orthorhombic Ba$_{3}$Rh$_{2}$Sn$_{3}$ (space group No. 63)
functional: r2SCAN
unscreened plasma energy of the conduction electrons: 2.75 eV
lowest principal unscreened plasma frequency: 1.73 eV
energy of the lowest-lying plasmon: 10.73 eV
localized surface plasmon resonance quality factor −ε$_{1}$/ε$_{2}$ at 633 nm: 0.10
solar absorptance of an opaque sample: 48 %
VLT (10 nm film): 41 %

PrPtSb (space group P63mc)
functional: r2SCAN
unscreened plasma energy of the conduction electrons: 2.30 eV
lowest principal unscreened plasma frequency: 1.64 eV
energy of the lowest-lying plasmon: 13.62 eV
solar absorptance of an opaque sample: 51 %
VLT (10 nm film): 30 %
width of the hyperbolic frequency range: 0.00 eV